WC-type MoN, +3.6% shear strain between [11-20] and [0001] | MS0 | density of states within about 0.2 eV of the Fermi level: 0.537 states/eV per atom | mean Fermi velocity: 6.334 10⁵ m/s | energy relative to the unstrained cell: 4.911 meV/atom | shear stress: 4.583 GPa
BaMg2CdGa (space group I4mm, No. 107) | r2SCAN+D3(BJ)-ATM | density of states within about 0.2 eV of the Fermi level: 0.558 states/eV per atom
Ti2S (space group P63/mmc, No. 194), on the lattice of Ti2Se | SCAN | density of states within about 0.2 eV of the Fermi level: 0.772 states/eV per atom
Hf6PtAl2 (space group P-62m, No. 189) | vdW-DF-cx | density of states within about 0.2 eV of the Fermi level: 0.851 states/eV per atom